First-principles data

[r2SCAN+rVV10 on r2SCAN geometries] gallia (Ga2O3) in C2/m, (100) cleavage through a layer of interstitial H, β-Ga2O3-type structure, b < c < a, β = 104°, 5.64 H/nm² (1 per primitive surface cell), charge-neutral cell, cleaved between atomic planes 1.83 Å apart, O-terminated on both faces (remark: not checked against measurements): change in relaxed work of separation per H atom (bulk-to-surface segregation energy, negative if embrittling) = -0.69 eV, relative change in relaxed cleavage energy compared with the pristine crystal = -35.2 %, ideal work of separation to form two relaxed surfaces = 1.157 J/m^2